DFT results

Formula; Case; Theory; Remark; NQCC C_Q for ¹⁷O [MHz]
amorphous InGaZnO4; "O atom (bonded to 2 Ga and 1 Zn; 3.86 Å from the defect) at an O vacancy (charge 0; the missing O was bonded to 1 Ga and 2 Zn; nearest metals Zn at 1.8 Å, Zn at 2.4 Å, Ga at 3.5 Å, Zn at 3.6 Å and Zn at 3.6 Å)"; LAK on r2SCAN geometries; "such values missed their lab check; a learned potential made the glass; it may ionize in a larger cell; includes a lasting rearrangement of the glass"; 4.81